Computed values

harmonic transition-state theory on r2SCAN+rVV10//rev-vdW-DF2 run on formation of AlH2* and Me-amd* from AlH2(Me-amd)* on the Al3Sc(111) surface terminated by aluminum and scandium, Me-amd: N,N'-dimethylacetamidinate (remark: the same calculation in rev-vdW-DF2 missed its lab check on barriers; DFT didn't follow the whole path) finished: log10 of the rate constant of the forward reaction in s⁻¹ at 200 °C = 10.3, log10 of the rate constant of the forward reaction in s⁻¹ at 300 °C = 11.2, log10 of the rate constant of the forward reaction in s⁻¹ at 400 °C = 11.7, log10 of the site-normalized backward rate constant in s⁻¹ at unit coverages, 300 °C = 6.4, log10 of the reaction probability per gas-surface collision at 300 °C = 0.0
harmonic transition-state theory on optB88-vdW//rev-vdW-DF2 run on dissociation step CH3N(CH2)NH2(ad) → CH3NCH2(ad) + NH2(ad) on β-Mo2N(001) with mixed Mo/N termination (remark: the same calculation in rev-vdW-DF2 missed its lab check on barriers) finished: log10 of the rate constant of the forward reaction in s⁻¹ at 200 °C = 11.2, log10 of the rate constant of the forward reaction in s⁻¹ at 300 °C = 11.6, log10 of the rate constant of the forward reaction in s⁻¹ at 400 °C = 11.9, log10 of the site-normalized backward rate constant in s⁻¹ at unit coverages, 300 °C = -6.9
harmonic transition-state theory on r2SCAN+rVV10//rev-vdW-DF2 run on dissociation of adsorbed C2H4 into adsorbed CH2CH and H on Ni(111) (remark: the same calculation in rev-vdW-DF2 missed its lab check on barriers) finished: log10 of the rate constant of the forward reaction in s⁻¹ at 200 °C = 7.7, log10 of the rate constant of the forward reaction in s⁻¹ at 300 °C = 8.7, log10 of the rate constant of the forward reaction in s⁻¹ at 400 °C = 9.3, log10 of the site-normalized backward rate constant in s⁻¹ at unit coverages, 300 °C = 8.4, log10 of the reaction probability per gas-surface collision at 300 °C = 0.0
harmonic transition-state theory on rev-vdW-DF2 run on the reaction CHC(C)O* + O* → CC(C)O* + OH* on Ru(10-15) (remark: this method missed its lab check on barriers) finished: log10 of the forward rate constant in s⁻¹ at 200 °C, per site at unit coverages = -2.8, log10 of the forward rate constant in s⁻¹ at 300 °C, per site at unit coverages = 0.0, log10 of the forward rate constant in s⁻¹ at 400 °C, per site at unit coverages = 2.1, log10 of the site-normalized backward rate constant in s⁻¹ at unit coverages, 300 °C = 3.1